Calculated properties

formula & method & remark & log10 of the forward rate constant in s⁻¹ at 200 °C & log10 of the forward rate constant in s⁻¹ at 300 °C & log10 of the forward rate constant in s⁻¹ at 400 °C & log₁₀(k_−1/s⁻¹), reverse step, per site with θ = 1 for each reacting adsorbate, T = 300 °C & log10 of the probability of reaction per surface impingement from the gas at 300 °C \\
\hline
dissociation step Al(N(CH$_{3}$)$_{2}$)2F(ad) → Al(N(CH$_{3}$)$_{2}$)2(ad) + F(ad) on the Al-terminated γ-TiAl(110) slab & harmonic transition-state theory on optB88-vdW//rev-vdW-DF2 & the same calculation in rev-vdW-DF2 missed its lab check on barriers & 6.4 & 7.6 & 8.5 & 11.3 & 0.0 \\
the reaction C2H2* → CHC* + H* on Rh(211) & harmonic transition-state theory on optB88-vdW//rev-vdW-DF2 & the same calculation in rev-vdW-DF2 missed its lab check on barriers & 11.5 & 11.9 & 12.1 & 7.3 & 0.0 \\